First-principles data

With HSE06, we obtain for N occupying the oxygen site in amorphous 1:4:1 In-Ga-Zn oxide (O site, d(Ga–O) = 1.81, 1.93, 1.94 Å in the defect-free cell) (remark: a learned potential made the glass; not checked against measurements, and a related check on crystals missed; a single hole may be bound too weakly; one site in one model; includes a lasting rearrangement of the glass) an Ec − ε(0/−1) of 1.72 eV and an ε(0/−1) − Ev of 1.48 eV.
Calculations on AlN(10-10), with one OH on each top Al and one H on each top N, after adsorbing 4.3 HF per nm² (lateral cell area of 0.93 nm²) with r²SCAN+rVV10 (remark: a rebuilt layer, which a real surface needn't reach; from a provisional projection; the starting surface has a lower form) yield a mean ICOHP per H-N bond, added H with 1 N neighbors of -8.80 eV and an average covalent bond order ICOBI between H and N for newly added H bonded to 1 N of 0.85.
Calculations on F on the C site paired with a missing Si atom in 4H-SiC (hexagonal (h) Si site and quasicubic (k) C site, spin moment 2 μB (q = +1) and 1 μB (q = 0), metastable at q = 0) with HISS + one-dimensional multiphonon theory with HSE06 coupling (remark: from an extrapolated curve; other routes probably dominate; such values missed their lab check badly, and real capture can be far faster) yield an electron capture cross section by direct multiphonon emission at room temperature for the defect in charge state +1 of 4.7e-19 cm².
Calculations on beryllium interstitial in hydrogenated SiCN glass, 39 at.% hydrogen (mean over the most stable site of each cell) with r²SCAN (remark: not checked against measurements; the glass is a bond-switching model) yield an ε(+2/0) − Ev of 0.91 eV.
With optB88-vdW//rev-vdW-DF2, we obtain for the reaction RhI* → Rh* + I* on Al/Rh-terminated RhAl(110) (remark: the same calculation in rev-vdW-DF2 missed its lab check) an activation energy from the adsorbed reactant of 0.33 eV.
Calculations on an O atom (bonded to 3 Ga; 2.93 Å from the defect) at an O vacancy holding two H (charge +2; as one H on metal and a hydroxyl; the missing O was bonded to 2 Ga and 1 Zn; nearest metals Ga at 1.8 Å, Zn at 1.9 Å, Ga at 2.4 Å, In at 2.8 Å and Zn at 3.6 Å) in amorphous InGaZnO₄ quenched at 270 K/ps with LAK on r²SCAN geometries (remark: such values missed their lab check; a learned potential made the glass; includes a lasting rearrangement of the glass) yield a NQCC C_Q for ¹⁷O of 6.13 MHz.
With r²SCAN+rVV10, we obtain for one CO molecule in organosilicate glass (SiCOH) with CH2 as a quarter of its bridges (modelled as Si32C16O48H32) (at one cell's bottleneck, in a ring of 8 Si, 2 C and 6 O atoms, centred 2.13 Å from the nearest atom of the undisturbed glass, closest contact O to H 2.21 Å) (remark: the glass is a bond-switching model) a jump length across the barrier of 7.5 Å, a largest net atomic displacement in the glass network on barrier crossing of 0.1 Å, a hopping barrier for that one jump from its shallower minimum, using coarser settings of 1.03 eV and a diffusion barrier of that individual hop from its more stable site, with coarser settings of 1.09 eV.
Calculations on a Ga atom (bonded to 5 O at 1.87 to 2.08 Å) in a-Ga-Zn-O (cation ratio Ga:Zn = 1:5) (quenched, defect-free, sample ID 1) with LAK on r²SCAN geometries (remark: such values missed their lab check; a learned potential made the glass) yield a ⁷¹Ga NMR quadrupolar coupling parameter C_Q of 9.0 MHz.